Calculations on C22H28MgN2O10 [No. 2] with r2SCAN+rVV10 yield a hole mass (at 21° from a) of 2.7 m_e and a hole mass (along [10−1]) of 4.1 m_e.